DFT results

Al on Ga's site near the interface of amorphous Al2O3 on β-Ga2O3(-201), 0.5 Å into the β-Ga2O3 from interface 1 by TASK (remark: one site in one model; shallow levels aren't counted) -> stable charge across the gap of β-Ga2O3 0.00 e